Computed values

We ran r2SCAN+rVV10 on As1 Ge1 (No. 160) (T = 600 K) and found that its lattice thermal conductivity (κ_l) along [100] is 20 W/(m·K), its lattice thermal conductivity along [010] is 20 W/(m·K) and its LTC along the c-axis is 1.5 W/(m·K).
When Ag1 Bi1 O6 Sr2 (No. 14) is calculated with r²SCAN, the avg. on-site spring constant k of Ag is 372 N/m, the avg. on-site spring constant k of Sr is 114 N/m, the avg. on-site spring constant k of Bi is 436 N/m and the avg. on-site spring constant k of O is 163 N/m.